First-principles data

formula & method & remark & ΔE for moving the solute from its most stable bulk Ir site to the segregation site (negative = downhill) [eV] \\
\hline
grain boundary diffusion of W along the Σ5 (210)[001] symmetric tilt grain boundary in fcc Ir & r2SCAN & this method missed its lab check & -0.11 \\